Computed values

HSE06 hybrid DFT gives Zn on Al's site near the interface of amorphous Al2O3 on amorphous InGaZnO4 (0.0 Å into the amorphous InGaZnO4 from interface 1, at a site bonded to 5 O) (remark: one site in one model; involves a charge at which the stack's own anions bond to each other; this method missed its lab check) a transition level above valence band of amorphous InGaZnO4 (+1/-1) of 1.56 eV, a transition level below conduction band of amorphous InGaZnO4 (+1/-1) of 1.06 eV, a transition level above valence band of amorphous Al2O3 (+1/-1) of 1.18 eV and a transition level below conduction band of amorphous Al2O3 (+1/-1) of 4.26 eV. HISS predicts that Sn_Ga-F complex near the a-HfO₂/a-InGaZnO₄ interface (in the amorphous InGaZnO₄, 2.9 Å away from interface 1) (remark: one site in one model; shallow levels aren't counted; its depth differs with its charge) has a stable charge across the gap of amorphous InGaZnO4 of 0.00 e. r2SCAN on HSE06 geometries gives substitutional Sc on the Hf site next to substitutional Sc on the Hf site in HfZrO₄ (HZO) (space group Pc) (polar orthorhombic phase, Hf and Zr in alternate (001) planes, charge -1, spin 1/2, about C1 symmetry, nucleus: Sc with 7 O at 2.11 to 2.31 Å, part of the defect, 2.15 Å from the atom with the most spin) (remark: not checked against measurements; this charge is never the stable one; the sign means little, as η is near 1) a quadrupole coupling eQVzz/h of ⁴⁵Sc of -9.64 MHz. r2SCAN+rVV10 predicts that antipolar orthorhombic Pbca Hf₀.₅Zr₀.₅O₂ with a europium cation fraction of 6.25% and a compensating oxygen-vacancy concentration of 1.56% of O sites (cell and ions relaxed to zero stress, single Hf₁₅Zr₁₅Eu₂O₆₃ SQS cell) has an effective coordination number of Eu of 6.4, a mean bond length of Eu of 2.303 Å, an effective coordination number of Hf of 6.8, a mean bond length of Hf of 2.133 Å, an effective coordination number of Zr of 6.7 and a mean bond length of Zr of 2.146 Å.